Computed values

one-shot HSE06 on r2SCAN+rVV10 orbitals and geometries predicts that a free-standing (100) slab of monoclinic (P21/c) ZrO₂ with 12 cation layers (clean surface) (remark: this method missed its lab check; the k-mesh can miss a band edge) has an average bulk-referenced IP of the two surfaces of 8.50 eV.